{"formula": "NiAu", "sg": "P4/nmm", "case": "(100) surface, 11.3 Å film", "xc": "PBEsol", "electron work function [eV]": 4.94}
{"formula": "MoWTi₂C₄", "sg": "R3m", "case": "(11-20) face, 7.6 Å film", "xc": "r2SCAN+rVV10+SOC", "electron work function [eV]": 4.05}